| Crystal | Symmetry | Case | Theory | Remark | Result |
|---|---|---|---|---|---|
| Eu₂YMn | Pnma, orthorhombic | - | PBE+U | - | volume 33.0 Å³ per atom |
| FeO$_6$Sb$_2$Ti | #25 | - | r²SCAN | not the ground state; doubtful: it includes the strain energy of another functional's geometry | formation energy -1.88 eV per atom |
| NaYPd10 | P6/mmm | -0.8% uniaxial strain along [0001] | SevenNet-l3i5 (machine-learned potential) | - | energy relative to the unstrained cell 0.666 meV/atom; uniaxial stress, positive in tension -1.450 GPa |
| O$_5$TiW | #26 | - | GGA-PBEsol | - | lattice constant a 3.448 Å; lattice constant b 5.476 Å; lattice constant c 11.84 Å; density 4.632 g/cm³; mean distance to the nearest neighbour 1.810 Å |